Simulation summary

bare Nb(110) facet, reaction N2H4 → NH2* + NH2* (dissociative adsorption), A = 1.23 nm² per surface cell by RPBE//r2SCAN+rVV10 (remark: r2SCAN+rVV10 missed its lab check on barriers) -> energy barrier measured from the adsorbed state 0.50 eV, transition state energy with respect to the isolated reactants -0.32 eV, reverse barrier 3.29 eV
amorphous In2O3, In atom (neighbours O at 2.15, 2.18, 2.24 and 2.25 Å; H at 1.74 Å; nearest metal In at 3.18 Å; 1.74 Å from the defect) at two interstitial H from a split H2 (charge 0; as one H on metal and a hydroxyl; the metals nearest to either H are In at 1.7 Å, In at 2.7 Å, In at 2.8 Å, In at 2.9 Å and In at 3.2 Å) by DFT-r2SCAN (remark: such values missed their lab check, which had only other elements; a learned potential made the glass; includes a lasting rearrangement of the glass) -> ¹¹⁵In quadrupolar coupling constant C_Q -388 MHz, asymmetry ηQ of the quadrupole coupling tensor 0.58
Al diffusion along the coincidence interface of Ru(0001) with Ta-terminated WC-type TaN(0001), periodic interface cell with 16:13 surface cells, 13.9° between the lattices, TaN strain 2.2% × 2.2% by RPBE (remark: the same calculation in r2SCAN missed its lab check; an idealized interface) -> Al–V pair migration energy along [2-1-10] (Ru sites) 2.19 eV, Al–V pair migration energy along [01-10] (Ru sites) 2.19 eV
substitutional S on an Mo site at the coincidence interface between tetragonal MoSi2(110) and TiN(001), 1 solute per 1.06 nm², 6:12 surface unit cell match, twist angle 1.7°, TiN strain 2.7% and -3.8% by DFT-r2SCAN (remark: not checked against measurements; an idealized interface, with no sites tried inside the TiN; the solute relaxes over 1 Å off that site) -> segregation energy at the most stable site, relative to a substitutional site in bulk MoSi2 (negative = favorable segregation) -4.12 eV
reaction SiN(CH3)2* → N(CH3)2* + Si* on Sc/Si-terminated ScSi(010) (axes c < a < b) by r2SCAN+rVV10//rev-vdW-DF2 (remark: the same calculation in rev-vdW-DF2 missed its lab check) -> forward barrier Ea,fwd, referenced to the adsorbed reactant 0.39 eV
amorphous In-Ga-Zn oxide (In:Ga:Zn = 10:1:1), In atom (bonded to 6 O at 2.10 to 2.44 Å), defect-free, quenched sample 7 by DFT-r2SCAN (remark: such values missed their lab check, which had only other elements; a learned potential made the glass; the sign means little, as η is near 1) -> ¹¹⁵In quadrupolar coupling constant C_Q 139 MHz, asymmetry ηQ of the quadrupole coupling tensor 0.92
gallium zinc oxide (amorphous, 1 Ga per 2 Zn), O atom (bonded to 1 Ga and 2 Zn; 3.90 Å from the defect) at interstitial H (charge -1; as a hydroxyl; nearest metals Ga at 2.3 Å, Zn at 2.4 Å, Ga at 2.6 Å, Ga at 2.7 Å and Zn at 2.8 Å) by DFT-r2SCAN (remark: not checked against measurements; a learned potential made the glass; it may ionize in a larger cell; metals trap two of the electrons, and in HSE06 such forms are almost never as stable as charge +1; without the cell's charged background, about 0.2 eV higher per unit of positive charge; with the core hole its sign may differ) -> initial-state O 1s core-level binding energy shift relative to the O average in the defect-free film -0.16 eV, initial-state chemical shift of the O 1s XPS binding energy from the same atom's defect-free value 0.13 eV
HfZrO4 (HZO) (#7), Rh incorporated on the Hf sublattice (RhHf), net magnetization 0 μB (q = -3), 1 μB (q = -4), metastable geometry for q = -3 by HISS (remark: it has rearranged away from the named sites; a lower electronic state was found; one charge is never the lowest (negative U); the host also self-traps holes; such barriers missed their lab check, and real ones can be far lower) -> nonradiative hole capture barrier in the Marcus approximation, charge state -4 before capture 2.39 eV
Ge (germanium) (#194), hexagonal-diamond structure, in tension along [0001], other stresses relaxed by DFT-r2SCAN -> elastic strain energy per atom under a tensile strain of 1% 1.2 meV per atom, elastic strain energy per atom under a tensile strain of 2.5% 7.4 meV per atom, elastic strain energy per atom under a tensile strain of 5% 27.9 meV per atom, elastic strain energy per atom under a tensile strain of 7.5% 59.3 meV per atom, elastic strain energy per atom under a tensile strain of 10% 99.4 meV per atom, elastic strain energy per atom under a tensile strain of 12.5% 145.8 meV per atom
gallium zinc oxide (amorphous, 1 Ga per 1 Zn), O atom (bonded to 2 Ga and 2 Zn; to 2 Ga and 1 Zn without the defect; 3.90 Å from the defect) at an O vacancy (charge +2; the missing O was bonded to 2 Ga and 1 Zn; nearest metals Zn at 1.8 Å, Ga at 2.0 Å, Ga at 2.4 Å, Ga at 3.0 Å and Zn at 3.2 Å) by HSE06 on r2SCAN geometries (remark: such values missed their lab check; a learned potential made the glass) -> ¹⁷O quadrupolar coupling constant C_Q 2.60 MHz
ZrB2 (zirconium diboride) (#191), interstitial Ge (Ge_i) diffusion by optB86b-vdW on r2SCAN geometries (remark: not checked against measurements) -> Em in the (001) plane 4.71 eV, upper-bound activation energy for migration in three dimensions 4.91 eV
amorphous mixed oxide of indium, gallium and zinc in the atomic proportions 1:3:6, Zn atom (bonded to 4 O; to 5 O without the defect; 2.59 Å from the defect) at an O vacancy holding one H (charge -1; as H on metal; the missing O was bonded to 1 Ga and 3 Zn; nearest metals Ga at 1.8 Å, Zn at 2.0 Å, Zn at 2.0 Å, Zn at 2.6 Å and In at 3.3 Å) by LAK on r2SCAN geometries (remark: such values missed their lab check; a learned potential made the glass; it may ionize in a larger cell; metals trap two of the electrons, and in HSE06 such forms are almost never as stable as charge +1) -> ⁶⁷Zn quadrupole coupling constant (C_Q) 17.2 MHz
NH2/NH-terminated β-Si3N4(0001) (6.0 and 6.0 nm⁻², respectively), reaction N-Ti(NH2)(NMe2)2* + NH3 → N-Ti(NH2)2(NMe2)* + HNMe2 (co-reactant's ligand exchange; following N-H* + Ti(NMe2)4 → N-Ti(NMe2)3* + HNMe2 and then N-Ti(NMe2)3* + NH3 → N-Ti(NH2)(NMe2)2* + HNMe2; the grafted Ti is bonded to one NH of the surface), in-plane supercell area of 1.50 nm² by transition-state theory on HSE06-D3(BJ)//r2SCAN+rVV10 (remark: r2SCAN+rVV10 missed its lab check on barriers) -> log10 reaction rate (s⁻¹ per free site, from the gas, 1 Torr, 100 °C) -6.2, log10 reaction rate (s⁻¹ per free site, from the gas, 1 Torr, 200 °C) -4.3, log10 reaction rate (s⁻¹ per free site, from the gas, 1 Torr, 300 °C) -3.1, log10 reaction rate (s⁻¹ per free site, from the gas, 1 Torr, 400 °C) -2.2, log_10 k(100 °C) for barrier crossing by the adsorbed reactant (k in s⁻¹) -0.2, log_10 k(200 °C) for barrier crossing by the adsorbed reactant (k in s⁻¹) 2.4
indium zinc oxide (amorphous, 1 In per 5 Zn), Zn atom (bonded to 3 O; to 4 O without the defect; 1.67 Å from the defect) at an O vacancy (charge 0; the missing O was bonded to 4 Zn; nearest metals Zn at 1.7 Å, Zn at 1.7 Å, Zn at 1.8 Å, Zn at 2.4 Å and Zn at 3.2 Å) by DFT-r2SCAN (remark: not checked against measurements; a learned potential made the glass; with the core hole its sign may differ) -> initial-state Zn 1s core-level binding energy shift relative to the Zn average in the defect-free film 0.74 eV, initial-state chemical shift of the Zn 1s XPS binding energy from the same atom's defect-free value 0.64 eV
monoclinic hafnium oxide (#14), H–Sr complex (H_i–Sr_Hf), charge 0, spin 1/2, about C1 symmetry, nucleus: O with 2 Hf at 2.03 to 2.10 Å, 1 O at 2.08 Å and 1 Sr at 2.36 Å, with the most spin by DFT-HSE06 (remark: this charge is never the stable one) -> isotropic ¹⁷O HFCC -55.5 MHz, ¹⁷O anisotropic hfi parameter (A∥ − a)/2 -90.8 MHz, nuclear quadrupole coupling constant of ¹⁷O -9.13 MHz, asymmetry of the EFG tensor 0.28, site spin magnetisation (Voronoi-cell integration) 0.557 electrons, PAW-sphere s spin population of the atom 0.011 electrons
amorphous SiO2 surface at a coverage of 4.1 Si-CH3 groups per nm², C atom (in C5H8O2; bonded to 3 H and C; one of 2 alike) of reacted acetylacetone (enol) (turned into C6H11O2 (with CH3 from the slab, on Si)), adsorbate coverage of 0.69 per nm² by PBEsol ΔSCF on r2SCAN+rVV10 geometries (remark: not checked against measurements; one small patch, and a learned potential made the glass; other products may be lower) -> C 1s BE shift relative to the free Hacac molecule (C bonded to 3 H and C), 2-atom average -1.22 eV
zinc blende indium phosphide, vacancy–S complex (VIn–SP), charge 0, spin 1, about Cs symmetry, nucleus: P with 4 In at 2.56 Å, 4.05 Å from the atom with the most spin, mean of 2 alike by DFT-HSE06 (remark: the ground state is unsure; the isotropic part lacks core polarization) -> smallest-magnitude principal value of the ³¹P hyperfine tensor 6.68 MHz, middle principal phosphorus-31 HFC value by magnitude 7.04 MHz, largest-magnitude eigenvalue of A(³¹P) 31.0 MHz
SiH2Cl2(ads) → SiH2Cl(ads) + Cl(ads) on Si-terminated IrSi(011), axes b < a < c, at an F precoverage of 5.1 nm⁻², in-plane cell area 1.57 nm² by harmonic transition-state theory on r2SCAN+rVV10//rev-vdW-DF2 (remark: the same calculation in rev-vdW-DF2 missed its lab check on clean surfaces' barriers; only an estimate, as no saddle converged) -> common logarithm of the rate constant of the back reaction in s⁻¹ per site, at 300 °C and unit coverages 3.5
H3PO4-induced splitting of the Si–N bond in a water-solvated silicon nitride cluster (Si(OH)3-NHSiH3), associative pathway, 2 additional explicit waters, etchant concentration 1 mol/L by ωB97M-V/SMD//B3LYP-D4 (remark: this method missed its lab check; ωB97M-V's Si-N barriers are far below those from measured etch rates) -> Δ‡G at 25 °C (greatest increase from the reactants or any preceding local minimum) 36.8 kJ/mol, log10 of the Eyring rate constant per bond (s⁻¹) at 25 °C and 1 M etchant 6.4, log10 of the dilute-limit bimolecular TST rate constant per bond in M⁻¹ s⁻¹ at 25 °C 6.4
P out-diffusion at the stepped Ir(211) surface, phosphorus at 1.4 atoms per nm², moving from its lowest energy minimum at depths of 2.15 to 4.3 Å to its lowest at depths up to 2.15 Å by r2SCAN+rVV10 on rescaled rev-vdW-DF2 geometries (remark: not checked against measurements; metastable, as a structure with a displaced host atom lies over 1 eV lower; the saddle leads to a state with a displaced host atom; not the effective barrier, as the route passes a lower minimum that would trap the atom) -> ETS − EIS without zero-point energy 0.08 eV
charge-compensated Zn-doped tetragonal Hf0.5Zr0.5O2 (P42/nmc) with Zn on 3.12% of cation sites and vacancies on 1.56% of O sites, epitaxially strained to the (111) plane of the polar phase at +2% biaxial strain, in its own lowest-energy orientation, single Zr16Hf15ZnO63 SQS by r2SCAN+rVV10 (remark: the tetragonal cell is distorted, and is tetragonal only on average) -> Bader charge of Zn (average) 1.36 e, Bader charge of Hf (average) 2.73 e, Bader charge of Zr (average) 2.69 e, Bader charge of O (average) -1.36 e
diamond cubic Si (Fd-3m), Au on Si's site next to Ge on Si's site, charge 0, spin 3/2, about C3v symmetry, nucleus: Ge with 3 Si at 2.38 Å and 1 Au at 2.52 Å, part of the defect, 2.52 Å from the atom with the most spin by DFT-HSE06 (remark: the ground state is unsure; the isotropic part lacks core polarization) -> ⁷³Ge principal hyperfine coupling constant of smallest magnitude -10.3 MHz, germanium-73 hyperfine tensor eigenvalue with the middle absolute value -10.3 MHz, principal component of A(⁷³Ge) with the largest absolute value -25.9 MHz
isolated system of one neutral tantalum atom and one neutral mercury atom, lowest state found, referenced to the free atoms by scalar-relativistic MP2 (remark: not checked against measurements; lacks spin-orbit coupling, which matters here; less sure, as one determinant describes the pair poorly) -> pair potential V(r) at r = 2 Å 4.491 eV
NH2NH on Rh(211) in the presence of preadsorbed acac (1.7 ligands/nm²), 1.78 nm² cell, acac: acetylacetonate by optB88-vdW//rev-vdW-DF2 (remark: the same calculation in rev-vdW-DF2 missed its lab check on clean surfaces; the clean surface was searched harder than the layer; the clean surface's cell may differ in width) -> adsorption energy penalty vs. the clean surface (positive = weaker binding) 0.17 eV